According to HSE06 hybrid DFT, Ta-site Ir (Ir_{Ta}) (site 2 of 2) in hexagonal Ta4SrO11 in P6_322, #182 (on 1 of 8 sublattice sites) has a substitution energy of 8.80 eV.